{"formula": "isolated In atom on a suspended pristine 1T-TiS2 monolayer", "xc": "r²SCAN+rVV10", "remark": "this method missed its lab check", "−ΔE_ads at the most stable site, relative to the free atom [eV]": 2.97, "energy at the penetration transition state, referenced to the free atom [eV]": 1.45, "E_f at the lowest-energy site (μ_In = bulk In) [eV]": -0.32, "relative energy of the pass-through transition state (zero: In atom in its bulk) [eV]": 4.10}
{"formula": "dissociation of adsorbed Ta(NH2)F4 to adsorbed TaF4 and NH2 on N-terminated ε-TaN(10-11)", "xc": "harmonic transition-state theory on optB88-vdW//rev-vdW-DF2", "remark": "the same calculation in rev-vdW-DF2 missed its lab check on barriers; an earlier saddle may be higher", "log10(k_1/s⁻¹), forward step, T = 200 °C": 7.7, "log10(k_1/s⁻¹), forward step, T = 300 °C": 8.7, "log10(k_1/s⁻¹), forward step, T = 400 °C": 9.5, "log10(k_rev/s⁻¹) at 300 °C, per site at unit coverages": 2.3}
{"formula": "amorphous InGaZnO4 (cooled at 3 K/ps)", "case": "In atom (bonded to 5 O; to 6 O without the defect; 2.41 Å from the defect) at an O vacancy (charge 0; the missing O was bonded to 1 In and 2 Ga; nearest metals Ga at 1.5 Å, Ga at 1.7 Å, In at 2.4 Å, In at 3.2 Å and Ga at 3.6 Å)", "xc": "HSE06 on r²SCAN geometries", "remark": "such values missed their lab check, which had only other elements; a learned potential made the glass", "¹¹⁵In quadrupolar coupling constant C_Q [MHz]": 385}
{"formula": "tetragonal (P42/nmc) HfO2 with Mg on 3.12% of the cation sites and compensating vacancies on 1.56% of the O sites", "case": "clamped to the polar phase's (111) plane at +3% biaxial strain, in its own lowest orientation, one quasi-random Hf31MgO63 cell", "xc": "r²SCAN+rVV10", "remark": "not checked against measurements; the tetragonal cell is distorted, and is tetragonal only on average", "direction-averaged optical permittivity": 4.59}
{"formula": "bare Ru(0001) slab", "case": "reaction RuCpEt(CO)2 → C9H9O2Ru* + H* (by C-H scission; RuCpEt(CO)2 = dicarbonyl(cyclopentadienyl)(ethyl)ruthenium) at a full inhibitor layer of butanethiol (bound by BuSH → C4H9S* + ½ H2; 5.7 per nm²), supercell area of 1.57 nm²", "xc": "optB88-vdW//r²SCAN+rVV10", "remark": "not checked against measurements; from a constrained structure, not a true saddle; the inhibitors move aside, over an unknown barrier", "transition-state level, with the zero of energy at the separated reactants [eV]": 5.06, "activation energy E_a referenced to the adsorbed state [eV]": 5.55, "increase in TS energy caused by the inhibitor, relative to the uninhibited surface, each at its best site [eV]": 7.28}
{"formula": "tetragonal WSi2 (tungsten disilicide)", "sg": "I4/mmm", "case": "gold-on-silicon substitution, chemical-potential range limited by precipitation of the pure elements or by vacancies forming spontaneously, without other compounds as competing phases", "xc": "r²SCAN", "remark": "not checked against measurements; may not be converged with the cell's size", "Au impurity formation energy in the W-rich limit, referenced to bulk Au [eV]": 2.23, "Au impurity formation energy in the Si-rich limit, referenced to bulk Au [eV]": 2.70}
{"formula": "amorphous gallium zinc oxide with an atomic Ga:Zn ratio of 2:1", "case": "Ga atom (with a share of the trapped electrons; neighbours O at 1.90, 1.98, 2.03 and 2.18 Å; nearest metal Ga at 2.53 Å; 1.55 Å from the defect) at an O vacancy holding one H (charge -1; as H on metal; the missing O was bonded to 3 Ga; nearest metals Ga at 1.4 Å, Ga at 1.6 Å, Ga at 2.2 Å, Ga at 3.4 Å and Zn at 3.4 Å)", "xc": "r²SCAN", "remark": "a learned potential made the glass; metals trap two of the electrons, and in HSE06 such forms are almost never as stable as charge +1", "defect-induced increase in the s-electron population of the atom's sphere": 0.09}
{"formula": "free monolayer of MoS2, with one top S in 16 missing", "xc": "HSE06//r²SCAN+rVV10", "remark": "a thin slab's edges, which may be those of its other face", "energy of the top of the valence band relative to the vacuum level [eV]": -6.25, "conduction band edge energy on the absolute vacuum scale [eV]": -4.62}
{"formula": "the gas-phase dissociative ionization e⁻ + Fe(PF3) → Fe⁺ + PF3 + 2 e⁻", "xc": "CCSD(T)//ωB97X-D3(BJ)", "remark": "not checked against measurements; a ground state's spin is unsure", "thermodynamic energy threshold E_thr at 0 K [eV]": 7.72}
{"formula": "Y/F co-substituted polar orthorhombic Hf0.5Zr0.5O2, Y at 6.25% of the cation sublattice and F at 3.12% of the anion sublattice", "case": "zero external stress, single Hf15Zr15Y2O62F2 SQS cell, concerted ferroelectric switching by O migration across the cation layers via Pbcm", "xc": "r²SCAN+rVV10", "remark": "this method missed its lab check; real films switch at far lower fields", "intrinsic coercive field for forward switching, from the steepest slope of the energy path [MV/cm]": 15.1, "intrinsic coercive field from max. dE/dP along the path, backward switching [MV/cm]": 15.1}
{"formula": "wurtzite zinc oxide", "case": "nitrogen-on-oxygen substitution, overall spin moment 2 μB when the defect charge is +1, 1 μB when it is 0", "xc": "HISS", "remark": "one charge is never the lowest (negative U); such values missed their lab check", "full width at half maximum of the emission band at 0 K for electron capture at charge +1 [eV]": 0.48}
{"formula": "single gas-phase pair of neutral Li and Co atoms", "case": "lowest-energy electronic solution found, vs. two non-interacting atoms", "xc": "scalar-relativistic Hartree-Fock", "remark": "not checked against measurements", "pair interaction energy at an interatomic distance of 1.3 Å [eV]": 6.741, "pair interaction energy at an interatomic distance of 1.4 Å [eV]": 5.437, "pair interaction energy at an interatomic distance of 1.5 Å [eV]": 4.495, "pair interaction energy at an interatomic distance of 1.6 Å [eV]": 3.668, "pair interaction energy at an interatomic distance of 1.8 Å [eV]": 2.321, "pair interaction energy at an interatomic distance of 2 Å [eV]": 1.515}